Computed values

Task: estimate the r²SCAN result for NbNiSn (F-43m).
Answer: DOS at E$_{F}$ with SOC 1.13 per eV per atom

Task: estimate the r²SCAN+U result for monoclinic Tl$_{2}$PbNiO$_{6}$ (C2).
Answer: DOS at E$_{F}$ with SOC 0.03 per eV per atom

Q: What does r²SCAN give for YPt2Zn (Pnma)?
A: The DOS at E$_{F}$ with SOC is 0.48 per eV per atom and the E$_{coh}$ with spin-orbit coupling is 4.92 eV/atom.

Task: estimate the r²SCAN result for Sr2CuPtO6 (I4/m).
Answer: DOS at E$_{F}$ with SOC 0.31 per eV per atom

Q: What does r²SCAN give for Rh3Cu2Sb (P-3m1)?
A: The DOS at E$_{F}$ with SOC is 0.67 per eV per atom.

Q: What does r²SCAN+rVV10 give for monoclinic Ta$_{2}$NiTe$_{6}$ (C2/m)?
A: The DOS at E$_{F}$ with SOC is 0.29 per eV per atom.

Task: estimate the r²SCAN result for tetragonal Ti$_{2}$IrAu (P4/mmm).
Answer: DOS at E$_{F}$ with SOC 0.83 per eV per atom

Q: What does r²SCAN give for tetragonal Ta$_{2}$FePd (P4/mmm)?
A: The DOS at E$_{F}$ with SOC is 0.57 per eV per atom.

Task: estimate the r²SCAN+rVV10 result for monoclinic NiSc$_{3}$I$_{3}$ (P2$_{1}$/m).
Answer: DOS at E$_{F}$ with SOC 0.35 per eV per atom

Q: What does r²SCAN give for tetragonal Ba$_{2}$Pt (P4$_{2}$/mnm)?
A: The DOS at E$_{F}$ with SOC is 0.35 per eV per atom.

Task: estimate the r²SCAN result for orthorhombic LaPt$_{2}$Al$_{5}$ (Immm).
Answer: DOS at E$_{F}$ with SOC 0.27 per eV per atom and E$_{coh}$ with spin-orbit coupling 4.98 eV/atom

Q: What does r²SCAN give for monoclinic Sc$_{6}$BiP$_{2}$S$_{3}$ (C2/m)?
A: The DOS at E$_{F}$ with SOC is 0.39 per eV per atom.

Task: estimate the r²SCAN+rVV10 result for monoclinic Y$_{6}$GeTe$_{3}$S$_{2}$ (C2/m).
Answer: DOS at E$_{F}$ with SOC 0.38 per eV per atom

Task: estimate the r²SCAN result for hexagonal Zr$_{2}$NiSb$_{2}$ (P6$_{3}$/mmc).
Answer: DOS at E$_{F}$ with SOC 0.22 per eV per atom

Q: What does r²SCAN give for YIrZn11 (C2/m)?
A: The DOS at E$_{F}$ with SOC is 0.32 per eV per atom and the E$_{coh}$ with spin-orbit coupling is 2.32 eV/atom.

Task: estimate the r²SCAN result for Sc2HfRu3Ge3 (Amm2).
Answer: DOS at E$_{F}$ with SOC 0.37 per eV per atom